When the TS for the homogeneous vapor-phase exchange of ligands that converts Rh(CH2CHCH2)(CO)2 and GeH4 into RhH(CO)2 and GeH3CH2CHCH2 (elementary reaction 1 of 2 in the spin-singlet route) is calculated with ωB97X-D3(BJ), the Ge–C distance (bond formed in the reaction) is 3.48 Å and the Mayer bond order of the Ge–C bond formed in the reaction is 0.03.
We ran ωB97X-D3(BJ) on the transition state of the gas-phase ligand exchange Pt(CH3)2(cod) + GeH4 → PtH(CH3)(cod) + GeH3CH3 (singlet path, step 2 of 2; cod: 1,5-cyclooctadiene) and found that its Ge–C distance (bond formed in the reaction) is 2.20 Å and its Mayer bond order of the Ge–C bond formed in the reaction is 0.68.